Crystal	Space group	System	Functional	Remark	Result
BiCuOSe	P4/nmm	Ni on Cu's site	the study of a defect (r2SCAN, against HSE06's band edges)	-	ΔHf of the defect at EF = E_VBM + Eg/2 in its most favorable growth limit 0.47 eV
LaLuO₃ (lanthanum lutetium oxide)	#62	-	DD-r2SCANH with spin-orbit coupling	-	smallest vertical gap relative to the band gap Eg, both from DD-r2SCANH 0.08 eV
Ag₂BeGeS₄	#82	neutral silver vacancy defect, Ag-rich conditions	r²SCAN	-	energy of formation 1.1 eV
Ta₂B (ditantalum boride)	#87	-	r²SCAN	-	magnetization M 0.0 μB/atom
(110)-oriented ScSe₄Te surface	#12	-	r2SCAN+rVV10	-	surface formation energy 0.2 J/m2
(130)-oriented HfPTi₂ surface	#63	-	r²SCAN	on (130), next to Hf and Ti	r2SCAN dissociative adsorption energy of NH₃ (adjacent fragments) -3.17 eV
(210)-oriented GeMnTm surface	#62	-	r²SCAN	-	surface formation energy 1.3 J/m2
ZrP₂O₇ (zirconium(IV) pyrophosphate)	#205	-	HSE06	-	computed Eg (direct) 6.57 eV
(001)-oriented Nb₂Se surface	#12	-	RPBE	-	adsorption energy of intact H₂O (RPBE) -0.31 eV
Mg15SnTe8S8	C2	-	DD-RSH-CAM with spin-orbit coupling	-	computed energy gap 2.7 eV
LaV3O9	P21/m	(010) surface	r²SCAN	-	surface formation energy 0.5 J/m2
Ac₂Ga₅Ir₃	#72	-	r²SCAN	-	bulk modulus B 122 GPa